Crystal  Symmetry  Case  Functional  Result
ordered Ge<sub>0.5</sub>Si<sub>0.5</sub>O<sub>2</sub>(010) surface  P2<sub>1</sub>/c, no. 14  6.6 Å film  GGA-PBEsol  E<sub>vac</sub> − E<sub>CBM</sub> 5.65 eV
ThCr2Si2-type BaPd2As2  I4/mmm  Pt substituting for Pd, 1 in 10  GGA-PBEsol  substitution energy E<sub>sub</sub> 0.20 eV